DFT results

CaOBr in C2/m, No. 12, 2D sheet, 1L nanosheet by LDA → harmonic average of the effective mass of holes over crystal directions 0.825 m₀
Ru2Ir2Co in R3m, No. 160 by MACE-MPA-0 (machine-learned potential) → atomic volume 13.7 Å³ per atom
(11-20)-oriented RbMnVBr6 surface in P312, No. 149, thickness t = 13.3 Å by r²SCAN → E_vac − E_CBM 5.70 eV
Ag6Cu in I4/mmm, No. 139, point defect V_Cu^{0}, 35-atom cell, Cu-rich growth conditions by r²SCAN → E_form 0.42 eV
rock-salt GaP in Fm-3m, (001) surface, 12.7 Å film by PBEsol+D3(BJ) (remark: doubtful: it includes the strain energy of another functional's geometry) → γ_surf 0.93 J/m^2; vs expt.: GaP (zinc-blende, F-43m): surface energy 1.9 J/m² ((110) face)
Sc5Zn4Al in P4/mmm, No. 123 by GGA-PBEsol → atomic volume 18.2 Å³ per atom
Ga3AlSeTe5 in Cm, No. 8 by HSE06 → computed largest Eg near the Fermi energy 1.241 eV, computed highest occupied to lowest unoccupied eigenvalue gap 1.241 eV
ilmenite NiTiO3 in R-3, No. 148, point defect Al_Ti, sublattice concentration 1/8 by r²SCAN (remark: not the ground state) → total spin magnetic moment of the cell 15 μ_B, maximum site-projected spin moment 1.634 μ_B
perovskite KZnF3, point defect Ba_K, sublattice concentration 1/8 by r2SCAN+D4 (remark: doubtful) → total spin magnetic moment of the cell 0.407 μ_B, maximum site-projected spin moment 0.021 μ_B
(100)-oriented Ir4Ni surface in I4/m, No. 87, thickness t = 6.0 Å by r²SCAN → WF 4.91 eV
CsRb2MgBr5 in Immm, No. 71, point defect Ca_Rb, sublattice concentration 1/8 by LDA (remark: doubtful) → total spin magnetic moment of the cell 0.239 μ_B, maximum site-projected spin moment 0.020 μ_B
(11-20)-oriented YHf2N3 surface in P-3m1, No. 164, thickness t = 4.9 Å by HSE06 (remark: doubtful: it includes the strain energy of another functional's geometry) → γ_surf 2.86 J/m^2
(110)-oriented CaSc4Ni5 surface in P4/mmm, No. 123, thickness t = 4.5 Å by LDA (remark: doubtful: it includes the strain energy of another functional's geometry) → γ_surf 1.31 J/m^2
AgAu3Cu2Sn2 in Pm, No. 6, point defect Au_Cu^{0} (next to 2 Ag, 3 Au, 2 Cu and 3 Sn), 32-atom supercell, referenced to the pure elements by PET-OMat-S (machine-learned potential) (remark: doubtful: it relaxed to a cell whose proportions differ from the given one's by over 8%) → E_form -0.13 eV
Pb2CdSe3 in P-3m1, No. 164, point defect V_Se^{0} (next to 6 Pb), 24-atom supercell, referenced to the pure elements by LDA (remark: doubtful: it includes the strain energy of another functional's geometry) → E_form 2.34 eV
Ge2SbSe3 in P2_1/m, No. 11 by HSE06 → computed energy gap 0.00 eV